When an O atom (neighbours Zn at 1.84 Å (which has 3 O), Zn at 1.89 Å (4 O), In at 2.02 Å (5 O); 3.56 Å from the defect) at an O vacancy (charge 0; the missing O was bonded to 1 In and 3 Zn; nearest metals Zn at 1.7 Å, In at 2.4 Å, Zn at 2.4 Å, Zn at 2.7 Å and Zn at 3.0 Å) in amorphous InZnO_x (In/Zn = 1/2) (broadened by 1 eV, energy scale aligned to the experimental peak of ZnO) is calculated with r2SCAN with a full core hole (remark: not checked against measurements; a learned potential made the glass), the peak absorption cross section at the oxygen K edge (1st peak out of 3) is 0.68 Mb, the O K-edge XANES peak height (absolute cross section, 2nd of 3 peaks) is 1.06 Mb and the absolute height of the 3rd of 3 oxygen K-edge absorption peaks is 0.54 Mb.

When an O atom (neighbours Ga at 1.89 Å (which has 5 O), Zn at 2.07 Å (5 O), Zn at 2.09 Å (4 O), In at 2.14 Å (5 O)) in amorphous mixed oxide of indium, gallium and zinc in the atomic proportions 2:1:1 (defect-free quenched configuration #6, spectral broadening 1 eV, measured ZnO peak used as the energy calibration standard) is calculated with r2SCAN with a full core hole (remark: not checked against measurements; a learned potential made the glass), the peak absorption cross section at the oxygen K edge (1st peak out of 2) is 1.20 Mb and the O K-edge XANES peak height (absolute cross section, 2nd of 2 peaks) is 0.96 Mb.

We ran LAK with a full core hole on r2SCAN geometries on an O atom (of a hydroxyl; neighbours Zn at 2.06 Å (which has 5 O), Zn at 2.14 Å (6 O), In at 2.18 Å (6 O); H at 0.972 Å; 0.97 Å from the defect) at interstitial H (charge +1; as a hydroxyl; nearest metals Zn at 2.5 Å, Zn at 2.5 Å, Zn at 2.5 Å, In at 2.7 Å and In at 2.8 Å) in amorphous In-Zn oxide (In:Zn = 1:1) (1 eV broadening, energy scale calibrated to ZnO's measured peak) (remark: not checked against measurements; a learned potential made the glass; includes a lasting rearrangement of the glass) and found that its oxygen K-shell absorption cross-section σ at the spectrum's only peak is 1.32 Mb.

We ran LAK with a full core hole on r2SCAN geometries on an O atom (neighbours Ga at 1.87 Å (which has 4 O), Ga at 1.91 Å (4 O), Ga at 1.93 Å (4 O)) in amorphous InGaO_x (In/Ga = 1/2) (defect-free quenched configuration #2, spectral broadening 1 eV, measured ZnO peak used as the energy calibration standard) (remark: not checked against measurements; a learned potential made the glass) and found that its peak absorption cross section at the oxygen K edge (1st peak out of 2) is 1.37 Mb and its O K-edge XANES peak height (absolute cross section, 2nd of 2 peaks) is 0.86 Mb.

We ran r2SCAN with a full core hole on an O atom (of a hydroxyl; neighbours In at 2.25 Å (which has 5 O), In at 2.29 Å (6 O), In at 2.32 Å (6 O); H at 0.971 Å; 0.97 Å from the defect) at interstitial H (charge +1; as a hydroxyl; nearest metals Zn at 2.4 Å, In at 2.6 Å, Zn at 2.8 Å, In at 2.9 Å and In at 2.9 Å) in amorphous InZnO_x (In/Zn = 2/1) (broadened by 1 eV, energy scale aligned to the experimental peak of ZnO) (remark: not checked against measurements; a learned potential made the glass) and found that its peak absorption cross section at the oxygen K edge (1st peak out of 3) is 1.21 Mb, its O K-edge XANES peak height (absolute cross section, 2nd of 3 peaks) is 1.04 Mb and its absolute height of the 3rd of 3 oxygen K-edge absorption peaks is 0.52 Mb.

We ran r2SCAN with half a core hole on an O atom (neighbours Zn at 1.88 Å (which has 4 O), Zn at 1.90 Å (4 O), Ga at 1.98 Å (5 O)) in amorphous Ga-Zn oxide (Ga:Zn = 1:5) (defect-free, quenched sample 6, 1 eV broadening, energy scale calibrated to ZnO's measured peak) (remark: not checked against measurements; a learned potential made the glass) and found that its peak absorption cross section at the oxygen K edge (1st peak out of 4) is 0.83 Mb, its O K-edge XANES peak height (absolute cross section, 2nd of 4 peaks) is 1.23 Mb, its absolute height of the 3rd of 4 oxygen K-edge absorption peaks is 0.47 Mb and its O K-edge XAS intensity at the top of peak 4 of 4 (as a cross section) is 0.44 Mb.

When an O atom (neighbours Ga at 1.83 Å (which has 4 O), Ga at 1.89 Å (4 O), Ga at 1.91 Å (5 O)) in amorphous GaZnO_x (Ga/Zn = 2/1) (defect-free quenched configuration #7, spectral broadening 1 eV, measured ZnO peak used as the energy calibration standard) is calculated with r2SCAN with a full core hole (remark: not checked against measurements; a learned potential made the glass), the peak absorption cross section at the oxygen K edge (1st peak out of 2) is 1.32 Mb and the O K-edge XANES peak height (absolute cross section, 2nd of 2 peaks) is 0.77 Mb.

We ran r2SCAN with half a core hole on an O atom (of a hydroxyl; neighbours Zn at 2.05 Å (which has 5 O), In at 2.26 Å (6 O), In at 2.27 Å (6 O); H at 0.968 Å; 0.97 Å from the defect) at interstitial H (charge +1; as a hydroxyl; nearest metals Zn at 2.5 Å, In at 2.7 Å, In at 2.8 Å, In at 2.8 Å and In at 3.4 Å) in amorphous mixed oxide of indium, gallium and zinc in the atomic proportions 10:1:1 (broadened by 1 eV, energy scale aligned to the experimental peak of ZnO) (remark: not checked against measurements; a learned potential made the glass) and found that its peak absorption cross section at the oxygen K edge (1st peak out of 2) is 1.22 Mb and its O K-edge XANES peak height (absolute cross section, 2nd of 2 peaks) is 1.09 Mb.

When an O atom (neighbours Ga at 1.86 Å (which has 5 O), Ga at 1.87 Å (5 O), Ga at 1.94 Å (5 O); 2.64 Å from the defect) at an O vacancy (charge 0; the missing O was bonded to 1 In, 1 Ga and 1 Zn; nearest metals In at 2.3 Å, Zn at 2.3 Å, Ga at 2.6 Å, Ga at 2.6 Å and Zn at 3.2 Å) in amorphous mixed oxide of indium, gallium and zinc in the atomic proportions 1:4:1 (broadened by 1 eV, energy scale aligned to the experimental peak of ZnO) is calculated with r2SCAN with half a core hole (remark: not checked against measurements; a learned potential made the glass; it may ionize in a larger cell; includes a lasting rearrangement of the glass), the peak absorption cross section at the oxygen K edge (1st peak out of 3) is 1.17 Mb, the O K-edge XANES peak height (absolute cross section, 2nd of 3 peaks) is 0.64 Mb and the absolute height of the 3rd of 3 oxygen K-edge absorption peaks is 1.29 Mb.

We ran r2SCAN with a full core hole on an O atom (neighbours Zn at 1.95 Å (which has 4 O), In at 2.05 Å (5 O), In at 2.06 Å (6 O)) in amorphous mixed oxide of indium, gallium and zinc in the atomic proportions 3:1:2 (defect-free quenched configuration #7, spectral broadening 1 eV, measured ZnO peak used as the energy calibration standard) (remark: not checked against measurements; a learned potential made the glass) and found that its peak absorption cross section at the oxygen K edge (1st peak out of 2) is 0.89 Mb and its O K-edge XANES peak height (absolute cross section, 2nd of 2 peaks) is 0.90 Mb.

When an O atom (neighbours Ga at 1.77 Å (which has 3 O), Zn at 1.98 Å (4 O), In at 2.10 Å (5 O); 3.03 Å from the defect) at an O vacancy (charge 0; the missing O was bonded to 1 In and 2 Ga; nearest metals Ga at 1.6 Å, In at 1.9 Å, Ga at 2.4 Å, Zn at 2.8 Å and In at 3.6 Å) in amorphous mixed oxide of indium, gallium and zinc in the atomic proportions 1:2:1 (broadened by 1 eV, energy scale aligned to the experimental peak of ZnO) is calculated with r2SCAN with half a core hole (remark: not checked against measurements; a learned potential made the glass), the peak absorption cross section at the oxygen K edge (1st peak out of 3) is 0.83 Mb, the O K-edge XANES peak height (absolute cross section, 2nd of 3 peaks) is 1.11 Mb and the absolute height of the 3rd of 3 oxygen K-edge absorption peaks is 0.44 Mb.

We ran LAK with a full core hole on r2SCAN geometries on an O atom (neighbours Ga at 1.80 Å (which has 4 O), Ga at 1.94 Å (4 O), In at 2.11 Å (5 O)) in a-InGaZnO4 model prepared by cooling at 270 K/ps (defect-free quenched model 6 in its rearranged, lower-energy state, convolved with a 1 eV broadening function, energy axis calibrated on the observed ZnO peak) (remark: not checked against measurements; a learned potential made the glass) and found that its peak absorption cross section at the oxygen K edge (1st peak out of 3) is 1.02 Mb, its O K-edge XANES peak height (absolute cross section, 2nd of 3 peaks) is 0.70 Mb and its absolute height of the 3rd of 3 oxygen K-edge absorption peaks is 0.41 Mb.

We ran LAK with a full core hole on r2SCAN geometries on an O atom (neighbours In at 2.09 Å (which has 6 O), In at 2.12 Å (6 O), In at 2.16 Å (6 O)) in amorphous InGaO_x (In/Ga = 2/1) (defect-free quenched configuration #3, spectral broadening 1 eV, measured ZnO peak used as the energy calibration standard) (remark: not checked against measurements; a learned potential made the glass) and found that its peak absorption cross section at the oxygen K edge (1st peak out of 2) is 1.15 Mb and its O K-edge XANES peak height (absolute cross section, 2nd of 2 peaks) is 0.67 Mb.

When an O atom (neighbours Ga at 1.83 Å (which has 4 O), Zn at 1.89 Å (4 O), Zn at 1.90 Å (4 O)) in amorphous GaZnO_x (Ga/Zn = 1/1) (defect-free quenched configuration #3, spectral broadening 1 eV, measured ZnO peak used as the energy calibration standard) is calculated with LAK with a full core hole on r2SCAN geometries (remark: not checked against measurements; a learned potential made the glass), the peak absorption cross section at the oxygen K edge (1st peak out of 2) is 1.10 Mb and the O K-edge XANES peak height (absolute cross section, 2nd of 2 peaks) is 0.45 Mb.

We ran r2SCAN with half a core hole on an O atom (of a hydroxyl; neighbours Ga at 1.86 Å (which has 4 O), Ga at 1.95 Å (5 O); H at 1.009 Å; 1.01 Å from the defect) at interstitial H (charge +1; as a hydroxyl; nearest metals Ga at 2.4 Å, Ga at 2.4 Å, Ga at 2.6 Å, Ga at 2.7 Å and Ga at 3.4 Å) in glassy Ga2O3 (broadened by 1 eV, energy scale aligned to the experimental peak of ZnO) (remark: not checked against measurements; a learned potential made the glass) and found that its peak absorption cross section at the oxygen K edge (1st peak out of 3) is 1.08 Mb, its O K-edge XANES peak height (absolute cross section, 2nd of 3 peaks) is 1.40 Mb and its absolute height of the 3rd of 3 oxygen K-edge absorption peaks is 1.26 Mb.

When an O atom (neighbours Zn at 1.90 Å (which has 4 O), In at 2.07 Å (5 O), In at 2.11 Å (5 O); 2.89 Å from the defect) at an O vacancy (charge +2; the missing O was bonded to 3 In and 1 Zn; nearest metals Zn at 2.1 Å, In at 2.5 Å, In at 2.6 Å, In at 2.8 Å and Zn at 3.1 Å) in amorphous mixed oxide of indium, gallium and zinc in the atomic proportions 5:1:3 (broadened by 1 eV, energy scale aligned to the experimental peak of ZnO) is calculated with LAK with a full core hole on r2SCAN geometries (remark: not checked against measurements; a learned potential made the glass; includes a lasting rearrangement of the glass), the peak absorption cross section at the oxygen K edge (1st peak out of 4) is 0.85 Mb, the O K-edge XANES peak height (absolute cross section, 2nd of 4 peaks) is 0.60 Mb, the absolute height of the 3rd of 4 oxygen K-edge absorption peaks is 0.58 Mb and the O K-edge XAS intensity at the top of peak 4 of 4 (as a cross section) is 0.47 Mb.

We ran LAK with a full core hole on r2SCAN geometries on an O atom (neighbours Ga at 1.87 Å (which has 4 O), Ga at 1.87 Å (4 O), Zn at 1.97 Å (4 O); 2.53 Å from the defect) at an O vacancy (charge 0; the missing O was bonded to 2 Ga and 1 Zn; nearest metals Ga at 1.4 Å, Ga at 1.6 Å, Zn at 2.3 Å, Ga at 2.8 Å and Ga at 3.2 Å) in amorphous Ga-Zn oxide (Ga:Zn = 5:1) (1 eV broadening, energy scale calibrated to ZnO's measured peak) (remark: not checked against measurements; a learned potential made the glass) and found that its peak absorption cross section at the oxygen K edge (1st peak out of 2) is 1.32 Mb and its O K-edge XANES peak height (absolute cross section, 2nd of 2 peaks) is 0.35 Mb.

When an O atom (neighbours Ga at 1.91 Å (which has 4 O), Ga at 2.07 Å (5 O), In at 2.23 Å (5 O), In at 2.24 Å (7 O)) in amorphous InGaO_x (In/Ga = 3/1) (defect-free quenched configuration #5, spectral broadening 1 eV, measured ZnO peak used as the energy calibration standard) is calculated with r2SCAN with a full core hole (remark: not checked against measurements; a learned potential made the glass), the peak absorption cross section at the oxygen K edge (1st peak out of 3) is 1.39 Mb, the O K-edge XANES peak height (absolute cross section, 2nd of 3 peaks) is 0.64 Mb and the absolute height of the 3rd of 3 oxygen K-edge absorption peaks is 0.70 Mb.

When an O atom (neighbours Zn at 1.97 Å (which has 4 O), In at 2.10 Å (5 O), Zn at 2.10 Å (4 O), In at 2.33 Å (6 O); 1.61 Å from the defect) at an O vacancy (charge +2; the missing O was bonded to 1 In and 2 Zn; nearest metals Zn at 2.0 Å, Zn at 2.1 Å, In at 2.3 Å, Zn at 3.2 Å and In at 3.6 Å) in amorphous InZnO_x (In/Zn = 5/1) (broadened by 1 eV, energy scale aligned to the experimental peak of ZnO) is calculated with r2SCAN with half a core hole (remark: not checked against measurements; a learned potential made the glass), the peak absorption cross section at the oxygen K edge (1st peak out of 3) is 1.08 Mb, the O K-edge XANES peak height (absolute cross section, 2nd of 3 peaks) is 0.91 Mb and the absolute height of the 3rd of 3 oxygen K-edge absorption peaks is 0.76 Mb.

We ran r2SCAN with half a core hole on an O atom (of a hydroxyl; neighbours Zn at 1.94 Å (which has 4 O), Zn at 2.14 Å (5 O), Zn at 2.16 Å (4 O); H at 0.967 Å; 0.97 Å from the defect) at interstitial H (charge +1; as a hydroxyl; nearest metals Zn at 2.5 Å, Zn at 2.6 Å, Zn at 2.6 Å, Zn at 2.9 Å and Zn at 3.0 Å) in amorphous mixed oxide of indium, gallium and zinc in the atomic proportions 1:1:2 (broadened by 1 eV, energy scale aligned to the experimental peak of ZnO) (remark: not checked against measurements; a learned potential made the glass; includes a lasting rearrangement of the glass) and found that its peak absorption cross section at the oxygen K edge (1st peak out of 3) is 1.50 Mb, its O K-edge XANES peak height (absolute cross section, 2nd of 3 peaks) is 0.73 Mb and its absolute height of the 3rd of 3 oxygen K-edge absorption peaks is 0.70 Mb.

When an O atom (of a hydroxyl; neighbours Ga at 1.96 Å (which has 5 O), Zn at 2.00 Å (4 O); H at 0.976 Å; 0.98 Å from the defect) at interstitial H (charge +1; as a hydroxyl; nearest metals Ga at 2.4 Å, Zn at 2.6 Å, Zn at 2.6 Å, Ga at 2.8 Å and Zn at 3.1 Å) in amorphous In-Ga-Zn oxide (In:Ga:Zn = 1:3:6) (1 eV broadening, energy scale calibrated to ZnO's measured peak) is calculated with r2SCAN with half a core hole (remark: not checked against measurements; a learned potential made the glass), the peak absorption cross section at the oxygen K edge (1st peak out of 3) is 0.95 Mb, the O K-edge XANES peak height (absolute cross section, 2nd of 3 peaks) is 1.38 Mb and the absolute height of the 3rd of 3 oxygen K-edge absorption peaks is 0.75 Mb.

When an O atom (of a hydroxyl; neighbours In at 2.07 Å (which has 6 O), In at 2.17 Å (5 O); H at 0.979 Å; 0.98 Å from the defect) at interstitial H (charge +1; as a hydroxyl; nearest metals In at 2.5 Å, In at 2.5 Å, In at 2.7 Å, Zn at 3.0 Å and In at 3.3 Å) in amorphous mixed oxide of indium, gallium and zinc in the atomic proportions 2:1:2 (broadened by 1 eV, energy scale aligned to the experimental peak of ZnO) is calculated with LAK with a full core hole on r2SCAN geometries (remark: not checked against measurements; a learned potential made the glass), the peak absorption cross section at the oxygen K edge (1st peak out of 3) is 0.85 Mb, the O K-edge XANES peak height (absolute cross section, 2nd of 3 peaks) is 1.06 Mb and the absolute height of the 3rd of 3 oxygen K-edge absorption peaks is 1.06 Mb.

We ran r2SCAN with half a core hole on an O atom (neighbours Ga at 1.88 Å (which has 4 O), Ga at 1.98 Å (5 O), Ga at 2.18 Å (5 O)) in amorphous InGaO_x (In/Ga = 1/5) (defect-free quenched configuration #4, spectral broadening 1 eV, measured ZnO peak used as the energy calibration standard) (remark: not checked against measurements; a learned potential made the glass) and found that its peak absorption cross section at the oxygen K edge (1st peak out of 2) is 1.29 Mb and its O K-edge XANES peak height (absolute cross section, 2nd of 2 peaks) is 1.05 Mb.

When an O atom (neighbours Zn at 1.95 Å (which has 4 O), Zn at 1.99 Å (4 O), Zn at 2.08 Å (4 O), In at 2.27 Å (6 O)) in amorphous mixed oxide of indium, gallium and zinc in the atomic proportions 2:1:3 (defect-free quenched configuration #1, spectral broadening 1 eV, measured ZnO peak used as the energy calibration standard) is calculated with LAK with a full core hole on r2SCAN geometries (remark: not checked against measurements; a learned potential made the glass), the peak absorption cross section at the oxygen K edge (1st peak out of 3) is 1.13 Mb, the O K-edge XANES peak height (absolute cross section, 2nd of 3 peaks) is 0.83 Mb and the absolute height of the 3rd of 3 oxygen K-edge absorption peaks is 0.47 Mb.